Simulation summary

## GaN (gallium nitride), lithium-boron pair (Li_Ga–B_Ga), charge -1, spin 1/2, about C1 symmetry, nucleus: Ga with 4 N at 1.94 to 2.00 Å, 3.27 Å from the atom with the most spin
PBEsol on HSE06 geometries results
net spin within the atom's Voronoi cell: -0.001 electrons

## 4H-CSi, defect pair of vanadium at the silicon position and fluorine at the carbon position, 4H polytype, charge +1, spin 3/2, on the hexagonal site of C and the quasi-cubic site of Si, about C1 symmetry, nucleus: Si with 3 C at 1.85 to 1.87 Å, 3.16 Å from the atom with the most spin
DD-PBE0 on HSE06 geometries results
remark: this charge is never the stable one; a state with opposed spins is lower; the ground state is unsure
net spin within the atom's Voronoi cell: 0.410 electrons

## alpha-quartz O₂Si (No. 154), zirconium-hafnium pair (Zr_Si–Hf_Si), charge +1, spin 1/2, about C1 symmetry, nucleus: Si with 4 O at 1.59 to 1.63 Å, 3.53 Å from the atom with the most spin
DFT-HSE06 results
net spin within the atom's Voronoi cell: 0.000 electrons
Nd↑ − Nd↓ in the atom's PAW sphere: 0.001 electrons

## β-N₄Si₃, aluminum-aluminum pair (Al_Si–Al_Si), charge -1, spin 1/2, about Cs symmetry, nucleus: Si with 4 N at 1.69 to 1.75 Å, 4.4 Å from the atom with the most spin, mean of 2 alike
PBEsol on HSE06 geometries results
net spin within the atom's Voronoi cell: 0.000 electrons

## HfZrO4 (Pc), Si on Hf's site next to interstitial O, polar orthorhombic phase, Hf and Zr in alternate (001) planes, charge -1, spin 1/2, about C1 symmetry, nucleus: Si with 6 O at 1.74 to 2.01 Å, part of the defect, 1.75 Å from the atom with the most spin
DD-PBE0 on HSE06 geometries results
remark: this charge is never the stable one
net spin within the atom's Voronoi cell: -0.001 electrons

## rutile SnO2 (P42/mnm), Ga on Sn's site next to In on Sn's site, charge -1, spin 1/2, about Cs symmetry, nucleus: Sn with 6 O at 2.06 to 2.08 Å, 4.79 Å from the atom with the most spin, mean of 2 alike
DFT-HSE06 results
net spin within the atom's Voronoi cell: 0.000 electrons

## rutile TiO2 (P42/mnm), Ta on Ti's site, charge 0, spin 1/2, about C2v symmetry, nucleus: Ti with 6 O at 1.86 to 2.03 Å, 2.86 Å from the atom with the most spin, the lower in isotropic coupling's size of 2 such
r2SCAN on HSE06 geometries results
remark: the defect's images may have set the spin's place
net spin within the atom's Voronoi cell: 0.105 electrons

## bixbyite O₃Y₂, copper at the yttrium position, charge +1, spin 1/2, on the Y site with 6 O at a mean 2.28 Å, about C1 symmetry, nucleus: Y with 6 O at 2.20 to 2.29 Å, 2.27 Å from the atom with the most spin
PBEsol on HSE06 geometries results
net spin within the atom's Voronoi cell: -0.010 electrons

## hexagonal La₂O₃, bismuth at the lanthanum position, charge +1, spin 1/2, about C3v symmetry, nucleus: Bi with 4 O at 2.13 to 2.14 Å, part of the defect, 2.13 Å from the atom with the most spin
DD-PBE0 on HSE06 geometries results
remark: this charge is never the stable one
net spin within the atom's Voronoi cell: 0.192 electrons

## m-HfO₂, niobium-lanthanum pair (Nb_Hf–La_Hf), charge +2, spin 1, about C1 symmetry, nucleus: La with 7 O at 2.31 to 2.43 Å, part of the defect, 4.3 Å from the atom with the most spin
DFT-HSE06 results
net spin within the atom's Voronoi cell: 0.026 electrons
spin-up minus spin-down s occupation in the atom's PAW sphere: 0.004 electrons
atomic p spin population ρp (PAW sphere): 0.017 electrons
Nd↑ − Nd↓ in the atom's PAW sphere: 0.004 electrons
Nf↑ − Nf↓ in the atom's PAW sphere: 0.003 electrons

## HfSiO4 (I41/amd), Al on Si's site next to Si on Hf's site, charge 0, spin 1/2, about C1 symmetry, nucleus: Si with 4 O at 1.57 to 1.64 Å, 2.77 Å from the atom with the most spin
DD-PBE0 on HSE06 geometries results
remark: a lower, rearranged state exists
net spin within the atom's Voronoi cell: -0.004 electrons

## monoclinic O₂Zr (No. 14), nickel at the zirconium position, charge +1, spin 1/2, about C1 symmetry, nucleus: Zr with 7 O at 2.03 to 2.47 Å, 2.47 Å from the atom with the most spin
PBEsol on HSE06 geometries results
remark: a lower, rearranged state exists
net spin within the atom's Voronoi cell: -0.007 electrons

## Ge, vacancy-carbon pair (V_Ge–C_Ge), at the measured lattice, charge -1, spin 1/2, about Cs symmetry, nucleus: Ge with 1 C at 1.99 Å and 3 Ge at 2.48 to 2.51 Å, 1.99 Å from the atom with the most spin, mean of 3 alike
DD-PBE0 on HSE06 geometries results
remark: sensitive to the k-mesh
net spin within the atom's Voronoi cell: -0.002 electrons

## zinc blende Si₀.₅Ge₀.₅, interstitial vanadium, an ordered alloy, charge +1, spin 2, about Td symmetry, nucleus: V with 4 Si at 2.51 Å and 6 Ge at 2.80 to 2.82 Å, part of the defect and with the most spin
r2SCAN on HSE06 geometries results
remark: the ground state is unsure; a mean over unlike nuclei or directions
net spin within the atom's Voronoi cell: 2.709 electrons

## beta-Ga₂O₃ (No. 12), sulfur-iron pair (S_O–Fe_Ga), charge 0, spin 5/2, on the O site with 3 Ga at a mean 1.91 Å and the Ga site with 6 O at a mean 2.00 Å, about C1 symmetry, nucleus: Fe with 5 O at 1.94 to 2.15 Å and 1 S at 2.31 Å, part of the defect and with the most spin
DFT-HSE06 results
net spin within the atom's Voronoi cell: 4.247 electrons
spin-up minus spin-down s occupation in the atom's PAW sphere: 0.013 electrons
atomic p spin population ρp (PAW sphere): 0.020 electrons
Nd↑ − Nd↓ in the atom's PAW sphere: 4.172 electrons

## bixbyite In2O3 (Ia-3), Hg on In's site, charge 0, spin 1/2, on the In site with 6 O at a mean 2.19 Å, about C2 symmetry, nucleus: Hg with 4 O at 2.13 to 2.25 Å, part of the defect, 2.13 Å from the atom with the most spin
DFT-HSE06 results
net spin within the atom's Voronoi cell: 0.209 electrons
spin-up minus spin-down s occupation in the atom's PAW sphere: -0.036 electrons
atomic p spin population ρp (PAW sphere): -0.021 electrons
Nd↑ − Nd↓ in the atom's PAW sphere: 0.252 electrons

## GaAs (gallium arsenide), vacancy-silicon pair (V_As–Si_Ga), charge +1, spin 1/2, about Cs symmetry, nucleus: Ga with 4 As at 2.44 to 2.49 Å, 4.04 Å from the atom with the most spin
DFT-HSE06 results
remark: this charge is never the stable one
net spin within the atom's Voronoi cell: 0.025 electrons
spin-up minus spin-down s occupation in the atom's PAW sphere: 0.004 electrons
atomic p spin population ρp (PAW sphere): 0.017 electrons
Nd↑ − Nd↓ in the atom's PAW sphere: 0.003 electrons

## h-BN (P63/mmc), Be on B's site next to Si on B's site, at the measured lattice, charge -1, spin 1/2, about C1 symmetry, nucleus: Si with 3 N at 1.66 to 1.70 Å, part of the defect and with the most spin
PBEsol on HSE06 geometries results
remark: this charge is never the stable one
net spin within the atom's Voronoi cell: 0.529 electrons

## Si, zinc-sulfur pair (Zn_Si–S_Si), charge +1, spin 1/2, about Cs symmetry, nucleus: Si with 4 Si at 2.36 to 2.37 Å, 3.83 Å from the atom with the most spin, mean of 2 alike
PBEsol on HSE06 geometries results
remark: probably depends on the cell's size
net spin within the atom's Voronoi cell: 0.023 electrons

## InP (indium phosphide), vacancy-selenium pair (V_P–Se_P), charge +1, spin 1/2, about C1 symmetry, nucleus: In with 3 P at 2.55 to 2.60 Å and 1 In at 3.14 Å, with the most spin
PBEsol on HSE06 geometries results
remark: this charge is never the stable one
net spin within the atom's Voronoi cell: 0.186 electrons

## zinc-blende GaP (F-43m), W on Ga's site, charge +1, spin 1, about Td symmetry, nucleus: P with 4 Ga at 2.35 to 2.37 Å, 4.54 Å from the atom with the most spin, mean of 12 alike
PBEsol on HSE06 geometries results
net spin within the atom's Voronoi cell: 0.006 electrons

## wurtzite AlN (P63mc), Be on Al's site next to Ti on Al's site, charge -1, spin 1/2, about Cs symmetry, nucleus: Ti with 5 N at 1.91 to 2.74 Å, part of the defect and with the most spin
DFT-HSE06 results
net spin within the atom's Voronoi cell: 0.876 electrons
spin-up minus spin-down s occupation in the atom's PAW sphere: 0.006 electrons
atomic p spin population ρp (PAW sphere): 0.006 electrons
Nd↑ − Nd↓ in the atom's PAW sphere: 0.822 electrons

## sinoite (N₂OSi₂), carbon-carbon pair (C_N–C_N), charge -1, spin 1/2, about C1 symmetry, nucleus: Si with 1 O at 1.63 Å, 2 N at 1.73 to 1.74 Å and 1 C at 1.78 Å, 1.78 Å from the atom with the most spin
PBEsol on HSE06 geometries results
net spin within the atom's Voronoi cell: 0.019 electrons